DFT results

At the hybrid DFT (HSE06) level, CrCuHfS₄ (001) (space group Imma) (top layer Hf₂S₄, then Cu, from the bulk band edges) shows an IP of 5.9 eV.
At the r2SCAN+rVV10 level, S₂Sc₂Te (010) (space group Immm) (top layer S2Sc2Te, then S2Sc2Te) shows a surface energy σ of 0.6 J m⁻².
At the r2SCAN with HSE06 band edges level, a Se-site vacancy in O₂ScSeY (space group P2₁/m) (remark: further charges may be stable) shows a trap level Et − Ev (+/2+) of 1.60 eV, a trap depth Ec − Et (+/2+) of 1.65 eV, a trap level Et − Ev (0/+) of 2.35 eV and a trap depth Ec − Et (0/+) of 0.90 eV.
At the hybrid DFT (HSE06) level, GdO₂₄Y₁₅ (211̄) (space group C2) (top layer 3 O, then 3 O, 3 O, 3 O and GdY₅, from the bulk band edges) shows an IP of 6.8 eV.
According to r2SCAN+rVV10 with HSE06 band edges, Li at the Ca position in rock-salt calcium selenide (remark: further charges may be stable) has a trap level Et − Ev (-/0) of 0.32 eV and a trap depth Ec − Et (-/0) of 2.65 eV.
According to DFT (r2SCAN), columbite-type calcium metaniobate (100) (top layer half a plane of Ca, then O) has a shift of the outer Ca atoms toward the vacuum, relative to the slab midplane of -0.47 angstrom.
According to DFT (r2SCAN), a self-trapped hole in α-neodymium metaborate has a stabilisation energy of the self-trapped state of 0.61 eV, an Et − Ev of 1.97 eV, a lattice distortion energy of 1.36 eV and a hopping energy barrier E_hop of 0.29 eV.
At the hybrid DFT (HSE06) level, antisite As on the B sublattice next to C at the As position in cubic boron arsenide (remark: As_B–C_As(+1) can rearrange into a lower defect; As_B–C_As can rearrange into a lower defect) shows a binding energy of the complex (As_B²⁺ + C_As⁻ -> (As_B-C_As)⁺, positive means attraction) of 1.91 eV.
At the hybrid DFT (HSE06) level, Auᵢ diffusion in ordered zinc-blende In₀.₅Ga₀.₅As (1+ charge state) shows an energy barrier for diffusion within the (0 0 1) plane of 0.43 eV.
At the DFT (r2SCAN) level, Nb₃Se₆V (101̄0) (space group P6₃22) (top layer Nb₂Se₄, then Nb₂VSe₄ and, on the other side, top layer Nb₂VSe₄, then Nb₂VSe₄) shows a surface energy averaged over both terminations of 1.36 J m⁻² and an average isotropic surface stress (positive = tensile) of -0.2 N/m.
According to r2SCAN+rVV10 with HSE06 band edges, P at the N position in C₄H₅AgN₂ (space group P2₁/c) (site 4e at 0.34 0.75 0.36, in equilibrium with the phases into which the crystal would decompose) (remark: further charges may be stable) has a formation energy at the VBM for charge state +1 of 2.62 eV and a formation energy at the VBM for charge state 0 of 2.33 eV.
According to DFT (r2SCAN), Al at the Si position next to N at the O position in zirconium silicate (space group I4₁/amd) (remark: the host may rearrange around Al_Si–N_O(+2)) has a binding energy of the complex (Al_Si⁻ + N_O³⁺ -> (Al_Si-N_O)²⁺, positive means attraction) of 3.17 eV.
At the DFT (r2SCAN) level, a neutral Nb-site vacancy in CuNbTe₂ (space group P2₁/m) (Nb-rich) shows an E_form of 1.6 eV.
At the hybrid DFT (HSE06) level, C40 chromium disilicide (101̄0) (top layer half a plane of Si, then Cr, from the bulk band edges) shows an IP of 4.6 eV.
At the DFT (r2SCAN) level, chromium aluminum carbide MAX phase (101̄0) (space group P6₃/mmc) (top layer Al (out of Cr₂Al), then 2 Cr (out of Cr₂Al), 2 C, Cr₂Al, Cr₂Al and 2 C) shows a surface energy σ of 2.0 J m⁻².
According to DFT (r2SCAN), the (10-10) surface of Sm2O2Se (space group P-3m1) (ending in half a plane of Se over SmO) has a surface energy σ of 1.1 J m⁻².